CdSb2 (space group P-3m1, trigonal) | HSE06 (remark: doubtful: it includes the strain energy of another functional's geometry) | energy relative to the I4122 phase: 139.8 meV per atom
C6H8I4Hg2N2 (space group P-1, triclinic), 4 GPa | HSE06+D3 | calculated direct band gap: 2.708 eV
Li2TeS4 (space group I-42m, tetragonal) | optPBE-vdW | cell volume per atom: 25.3 Å^3/atom
Zn2Cu4MnMg (space group P4/mmm, tetragonal), +3% (100) biaxial strain | PBEsol+DMFT | highest long-lived on-site d-electron moment in the paramagnetic (PM) phase: 3.405 Bohr magnetons | largest instantaneous d-shell magnetic moment: 3.545 Bohr magnetons
GaZn2Cu5 (space group I4/mmm, tetragonal), [110] axis strained uniaxially by +2.4% | r²SCAN | cell volume per atom: 12.4 Å^3/atom
epsilon-InAu3, +2.25% (001) biaxial strain | PBEsol | calculated bandgap: 0.00 eV
ZnKSbBr2Cl4 (space group C2, monoclinic) | PBEsol | lowest optical-branch frequency at the BZ center (negative for an imaginary mode): 22.82 cm^-1
Zn3Hg2PbSe6 (space group Pmm2, orthorhombic) | PET-MAD-S 1.6 (machine-learned potential) | cell volume per atom: 27.4 Å^3/atom
GaSc5N6 (space group C2/m, monoclinic), +3% (001) biaxial strain | r²SCAN | calculated bandgap: 0.72 eV
FeCu2Al4 (space group R-3m), R-3m order with 100% unlike pairs | PET-OMat-S (machine-learned potential) | cell volume per atom: 13.9 Å^3/atom
PbIn2Cl2Br2 (space group C2/m, monoclinic), +2.4% (001) biaxial strain | LDA | calculated direct band gap: 1.667 eV
Al2Ru (space group Cmcm, orthorhombic) | r²SCAN | mass density: 6.241 g cm⁻³ | avg. NN distance rNN: 2.568 Å | unit-cell edge length a: 3.143 Å | unit cell dimension b: 12.68 Å | cell parameter along the c axis: 4.141 Å | shortest Ru–X distance (X any atom): 2.548 Å; vs experiment: Al2Ru (Fddd): density = 6.206 g/cm³ (X-ray)
BiIn2LaSe4 (space group P2/m, monoclinic), -1.2% (010) biaxial strain | HSE06 | median ħω of optical transitions: 3.185 eV
C22H15Br2O6P (space group P1) | r2SCAN+D3(BJ) (remark: doubtful) | electron band mass: 4.88 m_0
VZrPtTe6 (space group Cm, monoclinic) | rVV10 | cell volume per atom: 29.0 Å^3/atom
Al6Cu2IrPt (space group P3m1, trigonal) | MACE-MPA-0 (machine-learned potential) | incompressibility: 135 GPa